{"compound": "wurtzite AlN", "space_group": "P6_3mc", "system": "native Al interstitial (Al(i)), in its lowest form at each charge", "method": "DFT-r2SCAN", "remark": "not checked against measurements", "(+1/+3) thermodynamic transition level above the valence band edge [eV]": 3.08, "dε(+3/+1)/dP, referenced to the VBM [meV/GPa]": 25, "shift per unit pressure of the (+3/+1) trap depth measured from the conduction band edge, EC − ET [meV/GPa]": 17}
{"compound": "B1 MgO", "system": "Mn interstitial (Mn(i))", "method": "DFT-HSE06", "remark": "a lower state may be missing; the guest may have taken a host atom's site; less sure for a partly filled d or f shell; the host's gap may be too narrow; this method missed its lab check", "(+3/+4) thermodynamic transition level above the valence band edge [eV]": 0.31, "(+3/+4) thermodynamic transition level below the conduction band edge [eV]": 6.23}
{"compound": "rhombohedral BaTiO3", "space_group": "R3m", "system": "F on O's site", "method": "DFT-HSE06", "remark": "the host's gap is unsure; this method missed its lab check", "(0/+1) thermodynamic transition level above the valence band edge [eV]": 3.57, "(0/+1) thermodynamic transition level below the conduction band edge [eV]": 0.72}
{"compound": "vacancy on an outer site of N in free-standing monolayer WSi2N4", "method": "r2SCAN+rVV10 + SOC", "remark": "such values missed their lab check", "(0/+1) thermodynamic transition level above the valence band edge [eV]": 0.02, "(0/+1) thermodynamic transition level below the conduction band edge [eV]": 2.20, "(+1/0) charge transition level relative to the vacuum level [eV]": -5.19, "(-1/0) thermodynamic transition level above the valence band edge [eV]": 1.11, "(-1/0) thermodynamic transition level below the conduction band edge [eV]": 1.12, "(0/-1) charge transition level relative to the vacuum level [eV]": -4.11}
{"compound": "hexagonal La2O3", "space_group": "P-3m1", "system": "Ag interstitial (Ag(i))", "method": "DD-RSH-CAM", "remark": "a lower state may be missing; less sure for a partly filled d or f shell; r2SCAN misplaces the host's 4f levels; the host's gap may be too wide; this method missed its lab check", "(-1/+1) thermodynamic transition level above the valence band edge [eV]": 4.68, "(-1/+1) thermodynamic transition level below the conduction band edge [eV]": 1.60}
{"compound": "α-Al2O3", "system": "Pd on the Al site (Pd(Al)), in its lowest form at each charge", "method": "DD-r2SCAN", "remark": "not checked against measurements", "(-1/0) thermodynamic transition level above the valence band edge [eV]": 4.37, "dε(0/-1)/dP, referenced to the VBM [meV/GPa]": 22, "shift per unit pressure of the (0/-1) trap depth measured from the conduction band edge, EC − ET [meV/GPa]": 28}
{"compound": "Sn_B in free-standing monolayer h-BN", "method": "dielectric-dependent range-separated hybrid r2SCAN", "remark": "such values missed their lab check", "(0/+1) thermodynamic transition level above the valence band edge [eV]": 0.72, "(+1/0) charge transition level relative to the vacuum level [eV]": -7.12, "(-1/0) thermodynamic transition level above the valence band edge [eV]": 3.79, "(0/-1) charge transition level relative to the vacuum level [eV]": -4.05}
{"compound": "Al7BN8", "space_group": "Cm", "system": "H on the N site (H(N)), an ordered alloy, on the 2a site with 1 B + 3 Al neighbours at a mean 1.83 Å", "method": "r2SCAN with HSE06 band edges", "remark": "the carriers may be the host's own; a charge may not be stable; the host's gap may be too narrow", "(-1/0) thermodynamic transition level above the valence band edge [eV]": 4.64, "(-1/0) thermodynamic transition level below the conduction band edge [eV]": 0.44}
{"compound": "one N atom replacing one O atom in a-InGaZnO4", "system": "at an O site originally bonded to In at 2.05 Å, In at 2.06 Å, In at 2.12 Å", "method": "DFT-r2SCAN", "remark": "a learned potential made the glass; not checked against measurements, and a related check on crystals missed; one site in one model; includes a lasting rearrangement of the glass", "(-1/+1) thermodynamic transition level above the valence band edge [eV]": 0.53}
{"compound": "single aluminum atom adsorbed on a suspended GaS monolayer", "method": "DFT-HSE06", "remark": "the defect holds the carrier little better than the perfect sheet does; such values missed their lab check", "(+1/+2) thermodynamic transition level above the valence band edge [eV]": -0.48, "(+1/+2) thermodynamic transition level below the conduction band edge [eV]": 3.72, "(+2/+1) charge transition level relative to the vacuum level [eV]": -7.25}
{"compound": "Pb2ZrTiO6", "space_group": "R3m", "system": "Mo on the Pb site (Mo(Pb)), on the 3a site with 9 O neighbours at a mean 2.77 Å", "method": "r2SCAN with HSE06 band edges", "remark": "a lower state may be missing; less sure for a partly filled d or f shell; the carriers may be the host's own; a charge may not be stable; the host's gap is unsure", "(-3/-2) thermodynamic transition level above the valence band edge [eV]": 3.46, "(-3/-2) thermodynamic transition level below the conduction band edge [eV]": 0.42, "(-4/-3) thermodynamic transition level above the valence band edge [eV]": 3.47, "(-4/-3) thermodynamic transition level below the conduction band edge [eV]": 0.41}
{"compound": "zinc-blende GaAs", "space_group": "F-43m", "system": "Cl on As's site", "method": "G₀W₀@r2SCAN + r2SCAN relaxation energies", "remark": "spin-orbit coupling matters here, and is left out; not converged with the cell's size; not checked against measurements", "(0/+2) thermodynamic transition level above the valence band edge [eV]": 1.07}